Simulation summary

crystal & system & functional & remark & result \\
\hline
a-SiO$_{2}$ with a surface OH coverage of 4.1 per nm² & reaction O-H* + Hf(NEtMe)4 → O-Hf(NEtMe)3* + HNEtMe (Hf(NEtMe)4 = tetrakis(ethylmethylamido)hafnium) at a full inhibitor layer of butylphosphonic acid (bound by BuPO3H2 + OH* → PC4H10O3* + H2O; 3.4 per nm²), less one molecule per cell,, in-plane cell area 1.45 nm², pressure of the gas 10 Pa & transition-state theory on ωB97M-V//r2SCAN+rVV10 & not checked against measurements; an unconfirmed saddle; one patch of a glass that a learned potential made; the separated products may be too high; the slab has a lower form; with estimated vibrations & log₁₀ of the net reaction rate per surface site (s⁻¹) at 150 °C, side reactions ignored 3.8; log₁₀ of the net reaction rate per surface site (s⁻¹) at 250 °C, side reactions ignored 2.0; log₁₀ of the net reaction rate per surface site (s⁻¹) at 350 °C, side reactions ignored 0.5 \\
clean copper (111) surface & reaction HfCp(NMe2)3 → C11H22HfN3* + H* (by C-H scission; HfCp(NMe2)3 = (cyclopentadienyl)tris(dimethylamido)hafnium) at a full inhibitor layer of 1,2,4-triazole (bound by triazole → C2H2N3* + ½ H2; 5.4 per nm²), in-plane cell area 1.48 nm², pressure of the gas 10 Pa & transition-state theory on r2SCAN+rVV10 & not checked against measurements; an unconfirmed saddle; assumes that the H is carried off; the inhibitors move aside, over an unknown barrier; with estimated vibrations & log₁₀ of the net reaction rate per surface site (s⁻¹) at 150 °C, side reactions ignored -2.4; log₁₀ of the net reaction rate per surface site (s⁻¹) at 250 °C, side reactions ignored -1.7; log₁₀ of the net reaction rate per surface site (s⁻¹) at 350 °C, side reactions ignored -1.8 \\
bare Ru(10-10) & reaction aniline → NHPh* + H* (by N-H scission), 0.92 nm² cell, gas at 10 Pa & transition-state theory on r2SCAN+rVV10 & this method missed its lab check on sticking probabilities; its electronic state is in doubt; r2SCAN+rVV10's magnetism here may be an artefact; with estimated vibrations & log₁₀ of the net reaction rate per surface site (s⁻¹) at 150 °C, side reactions ignored 3.5; log₁₀ of the net reaction rate per surface site (s⁻¹) at 250 °C, side reactions ignored 4.3; log₁₀ of the net reaction rate per surface site (s⁻¹) at 350 °C, side reactions ignored 4.3; log₁₀ of the net reaction rate per surface site (s⁻¹) at 450 °C, side reactions ignored 4.3 \\
amorphous HfO2 with 6.7 OH per nm² & reaction O-H* + Hf(NMe2)4 → O-Hf(NMe2)3* + HNMe2 (Hf(NMe2)4 = tetrakis(dimethylamido)hafnium) at a full inhibitor layer of benzenethiol (bound by PhSH + OH* → C6H5S* + H2O; 4.2 per nm²), 1.19 nm² cell, gas at 10 Pa & transition-state theory on HSE06-D3(BJ)//r2SCAN+rVV10 & not checked against measurements; a surface atom is drawn up, over an unknown barrier; from a constrained structure, not a true saddle; one patch of a glass that a learned potential made; other bonds change too; with estimated vibrations & log₁₀ of the net reaction rate per surface site (s⁻¹) at 150 °C, side reactions ignored -34.0; log₁₀ of the net reaction rate per surface site (s⁻¹) at 250 °C, side reactions ignored -28.6; log₁₀ of the net reaction rate per surface site (s⁻¹) at 350 °C, side reactions ignored -24.8 \\
clean tungsten (110) surface & reaction [S]* + Ta(NMe2)5 → NMe2* + [S]Ta(NMe2)4 (Ta(NMe2)5 = pentakis(dimethylamido)tantalum) at a full inhibitor layer of butanethiol (bound by BuSH → C4H9* + S* + ½ H2; 2.7 per nm²), in-plane cell area 1.48 nm², pressure of the gas 10 Pa & transition-state theory on optB88-vdW//r2SCAN+rVV10 & not checked against measurements; with estimated vibrations & log₁₀ of the net reaction rate per surface site (s⁻¹) at 150 °C, side reactions ignored -33.2; log₁₀ of the net reaction rate per surface site (s⁻¹) at 250 °C, side reactions ignored -26.4; log₁₀ of the net reaction rate per surface site (s⁻¹) at 350 °C, side reactions ignored -21.8 \\
a-Si$_{3}$N$_{4}$ with 4.3 NH$_{2}$/nm² and 4.3 NH/nm² & reaction [C11H19O2]* + MoCl5 → Cl* + [C11H19O2]MoCl4 at a full inhibitor layer of 2,2,6,6-tetramethyl-3,5-heptanedione (enol) (bound by Hthd + NH2* → C11H19O2* + NH3; 1.7 per nm²), in-plane cell area 1.16 nm², pressure of the gas 10 Pa & transition-state theory on HSE06-D3(BJ)//r2SCAN+rVV10 & not checked against measurements; a structure isn't fully relaxed; from a constrained structure, not a true saddle; its edge-sharing tetrahedra may be unusually reactive; its electronic state is in doubt; one patch of a glass that a learned potential made; the final products' energy is unknown; the slab has a lower form; with estimated vibrations & log₁₀ of the net reaction rate per surface site (s⁻¹) at 250 °C, side reactions ignored -46.7; log₁₀ of the net reaction rate per surface site (s⁻¹) at 400 °C, side reactions ignored -36.7; log₁₀ of the net reaction rate per surface site (s⁻¹) at 550 °C, side reactions ignored -30.4 \\
a-Al$_{2}$O$_{3}$ with a surface OH coverage of 7.2 per nm² & reaction MoCl5 → MoCl4* + Cl* at a full inhibitor layer of 1,2,4-triazole (bound by triazole + OH* → C2H2N3* + H2O; 2.7 per nm²), in-plane cell area 1.11 nm², pressure of the gas 10 Pa & transition-state theory on rev-vdW-DF2//r2SCAN+rVV10 & not checked against measurements; from a constrained structure, not a true saddle; one patch of a glass that a learned potential made; the product can fall back, so it assumes a further step that takes 1 s; the slab has a lower form; the top may be a constrained point on the way into the layer; with estimated vibrations & log₁₀ of the net reaction rate per surface site (s⁻¹) at 250 °C, side reactions ignored -2.2; log₁₀ of the net reaction rate per surface site (s⁻¹) at 400 °C, side reactions ignored -4.0; log₁₀ of the net reaction rate per surface site (s⁻¹) at 550 °C, side reactions ignored -5.7 \\
bare TiN(100) & reaction [CHO2]* + Ru(tmm)(CO)3 → [CHO2]Ru(tmm)(CO)2* + CO (Ru(tmm)(CO)3 = tricarbonyl(trimethylenemethane)ruthenium) at a full inhibitor layer of HCOOH (bound by HCOOH → CHO2* + ½ H2; 5.6 per nm²), 1.78 nm² cell, gas at 10 Pa & transition-state theory on optB88-vdW//r2SCAN+rVV10 & not checked against measurements; from a constrained structure, not a true saddle; with estimated vibrations & log₁₀ of the net reaction rate per surface site (s⁻¹) at 150 °C, side reactions ignored -20.8; log₁₀ of the net reaction rate per surface site (s⁻¹) at 250 °C, side reactions ignored -17.0; log₁₀ of the net reaction rate per surface site (s⁻¹) at 350 °C, side reactions ignored -14.3 \\
a-Ta$_{2}$O$_{5}$ with a surface OH coverage of 4.7 per nm² & reaction AcOH → OAc* + H* (by O-H scission; AcOH = acetic acid), in-plane cell area 1.27 nm², pressure of the gas 10 Pa & transition-state theory on optB88-vdW//r2SCAN+rVV10 & r2SCAN+rVV10 missed its lab check on sticking probabilities; one patch of a glass that a learned potential made; the product can fall back, so it assumes a further step that takes 1 s; the slab has a lower form; with estimated vibrations & log₁₀ of the net reaction rate per surface site (s⁻¹) at 150 °C, side reactions ignored -4.1; log₁₀ of the net reaction rate per surface site (s⁻¹) at 250 °C, side reactions ignored -3.5; log₁₀ of the net reaction rate per surface site (s⁻¹) at 350 °C, side reactions ignored -4.4; log₁₀ of the net reaction rate per surface site (s⁻¹) at 450 °C, side reactions ignored -5.8 \\
a-Si$_{2}$N$_{2}$O with NH$_{2}$, OH and NH surface densities of 1.7, 3.4 and 3.4 nm⁻² & reaction Ge2H6 → Ge2H5* + H* (with the H going to the surface's N or O, opening one of the surface's Si-N bonds), in-plane cell area 1.18 nm², pressure of the gas 10 Pa & transition-state theory on rev-vdW-DF2//r2SCAN+rVV10 & this method missed its lab check on sticking probabilities; an unconfirmed saddle; its edge-sharing tetrahedra may be unusually reactive; one patch of a glass that a learned potential made; the product can fall back, so it assumes a further step that takes 1 s; the saddle may be that of another motion; the slab has a lower form; with estimated vibrations & log₁₀ of the net reaction rate per surface site (s⁻¹) at 150 °C, side reactions ignored -14.7; log₁₀ of the net reaction rate per surface site (s⁻¹) at 250 °C, side reactions ignored -14.3; log₁₀ of the net reaction rate per surface site (s⁻¹) at 350 °C, side reactions ignored -14.0; log₁₀ of the net reaction rate per surface site (s⁻¹) at 450 °C, side reactions ignored -13.8 \\
(2×1)-reconstructed Si(100) with each dimer capped by one OH and one H (OH groups all on the same side of the row) & reaction Si-H* + Ru(EtCp)2 → Si-Ru(EtCp)* + EtCpH (Ru(EtCp)2 = bis(ethylcyclopentadienyl)ruthenium) at a full inhibitor layer of (dimethylamino)trimethylsilane (bound by SiMe3(NMe2) + H* → SiC3H9* + C2H7N; 3.4 per nm²), less one molecule per cell,, in-plane cell area 1.18 nm², pressure of the gas 10 Pa & transition-state theory on HSE06-D3(BJ)//r2SCAN+rVV10 & not checked against measurements; with estimated vibrations & log₁₀ of the net reaction rate per surface site (s⁻¹) at 150 °C, side reactions ignored -35.4; log₁₀ of the net reaction rate per surface site (s⁻¹) at 250 °C, side reactions ignored -29.3; log₁₀ of the net reaction rate per surface site (s⁻¹) at 350 °C, side reactions ignored -25.1 \\
AlN(0001), with NH2 on three in four of the top Al atoms and NH3 on the rest & reaction N-H* + Ru(acac)2(CO)2 → N-Ru(acac)(CO)2* + Hacac (Ru(acac)2(CO)2 = bis(acetylacetonato)dicarbonylruthenium), 1.00 nm² cell, gas at 10 Pa & transition-state theory on HSE06-D3(BJ)//r2SCAN+rVV10 & r2SCAN+rVV10 missed its lab check on sticking probabilities; a higher saddle may lie on the way; crowded by its periodic images; no saddle was found; the polar slab has an unscreened field & log₁₀ of the net reaction rate per surface site (s⁻¹) at 150 °C, side reactions ignored -9.2; log₁₀ of the net reaction rate per surface site (s⁻¹) at 250 °C, side reactions ignored -7.8; log₁₀ of the net reaction rate per surface site (s⁻¹) at 350 °C, side reactions ignored -6.8; log₁₀ of the net reaction rate per surface site (s⁻¹) at 450 °C, side reactions ignored -6.1 \\
hydroxylated monoclinic ZrO2(-111), with 4.5 bridging OH per nm² & reaction C6H6N* + H2O → aniline + OH* at a full inhibitor layer of aniline (bound by aniline + OH* → C6H6N* + H2O; 2.3 per nm²), 1.33 nm² cell, gas at 10 Pa & transition-state theory on r2SCAN+rVV10 & this method missed its lab check on layers' densities and losses & log₁₀ of the net reaction rate per surface site (s⁻¹) at 150 °C, side reactions ignored 0.9; log₁₀ of the net reaction rate per surface site (s⁻¹) at 250 °C, side reactions ignored 4.1; log₁₀ of the net reaction rate per surface site (s⁻¹) at 350 °C, side reactions ignored 4.5; log₁₀ of the net reaction rate per surface site (s⁻¹) at 450 °C, side reactions ignored 4.4 \\
bare Mo(110) & reaction [O]* + MoCp2H2 → H* + [O]MoH(C5H5)2 (MoCp2H2 = bis(cyclopentadienyl)dihydridomolybdenum) at a full inhibitor layer of acetic acid (bound by AcOH → C2H3O* + O* + ½ H2; 3.9 per nm²), less one molecule per cell,, 1.54 nm² cell, gas at 10 Pa & transition-state theory on rev-vdW-DF2//r2SCAN+rVV10 & not checked against measurements; a spectator ligand has slipped on or left its metal; from a constrained structure, not a true saddle; with estimated vibrations & log₁₀ of the net reaction rate per surface site (s⁻¹) at 150 °C, side reactions ignored -23.5; log₁₀ of the net reaction rate per surface site (s⁻¹) at 250 °C, side reactions ignored -18.0; log₁₀ of the net reaction rate per surface site (s⁻¹) at 350 °C, side reactions ignored -14.4 \\
a-TiO$_{2}$ with a surface OH coverage of 4.1 per nm² & reaction O-H* + Ti(NMe2)4 → O-Ti(NMe2)3* + HNMe2 (Ti(NMe2)4 = tetrakis(dimethylamido)titanium) at a full inhibitor layer of aniline (bound by aniline + OH* → C6H6N* + H2O; 2.7 per nm²), less one molecule per cell,, in-plane cell area 1.46 nm², pressure of the gas 10 Pa & transition-state theory on HSE06-D3(BJ)//r2SCAN+rVV10 & not checked against measurements; one patch of a glass that a learned potential made; with estimated vibrations & log₁₀ of the net reaction rate per surface site (s⁻¹) at 150 °C, side reactions ignored 4.0; log₁₀ of the net reaction rate per surface site (s⁻¹) at 250 °C, side reactions ignored 3.5; log₁₀ of the net reaction rate per surface site (s⁻¹) at 350 °C, side reactions ignored 2.3 \\
amorphous WO3 with 4.1 OH per nm² (a model of tungsten's native oxide) & reaction SiMe3(NMe2) → SiC5H15N(H)* (in which the surface's O-H bond parts, with what it took from the surface in brackets; SiMe3(NMe2) = (dimethylamino)trimethylsilane), 1.46 nm² cell, gas at 10 Pa & transition-state theory on rev-vdW-DF2//r2SCAN+rVV10 & this method missed its lab check on sticking probabilities; no saddle was found; one patch of a glass that a learned potential made; the product can fall back, so it assumes a further step that takes 1 s & log₁₀ of the net reaction rate per surface site (s⁻¹) at 150 °C, side reactions ignored 2.4; log₁₀ of the net reaction rate per surface site (s⁻¹) at 250 °C, side reactions ignored -0.8; log₁₀ of the net reaction rate per surface site (s⁻¹) at 350 °C, side reactions ignored -2.9; log₁₀ of the net reaction rate per surface site (s⁻¹) at 450 °C, side reactions ignored -4.5 \\
amorphous MoO$_{3}$ with an OH density of 4.1 nm⁻², as a model of native Mo oxide & reaction O-H* + MoCl5 → O-MoCl4* + HCl at a full inhibitor layer of aniline (bound by aniline + OH* → C6H6N* + H2O; 2.7 per nm²), less one molecule per cell,, in-plane cell area 1.46 nm², pressure of the gas 10 Pa & transition-state theory on rev-vdW-DF2//r2SCAN+rVV10 & not checked against measurements; from a constrained structure, not a true saddle; one patch of a glass that a learned potential made; the constraint may raise the top; the separated products may be too high; with estimated vibrations & log₁₀ of the net reaction rate per surface site (s⁻¹) at 250 °C, side reactions ignored 2.5; log₁₀ of the net reaction rate per surface site (s⁻¹) at 400 °C, side reactions ignored 2.9; log₁₀ of the net reaction rate per surface site (s⁻¹) at 550 °C, side reactions ignored 2.4 \\